First-principles data

We ran r2SCAN on ZrCrAl (Imma) and found that its nearest neighbours (Cr–Cr) is 2.62 Å, its nearest neighbours (Cr–Al) is 2.65 Å and its nearest neighbours (Zr–Cr) is 3.09 Å.
We ran r2SCAN on PtCu5Zn6 (Immm, No. 71) and found that its nearest neighbours (Cu–Zn) is 2.52 Å and its nearest neighbours (Pt–Zn) is 2.61 Å.
We ran r2SCAN on RbNiRhS3 (P2_1/m, No. 11) and found that its nearest neighbours (Ni–S) is 2.18 Å, its nearest neighbours (Rh–S) is 2.37 Å and its nearest neighbours (Rb–S) is 3.31 Å.
We ran r²SCAN+rVV10 on Rb2Na2CeS4 (C2/m, No. 12) and found that its nearest neighbours (Na–S) is 2.63 Å, its nearest neighbours (Ce–S) is 2.75 Å and its nearest neighbours (Rb–S) is 3.32 Å.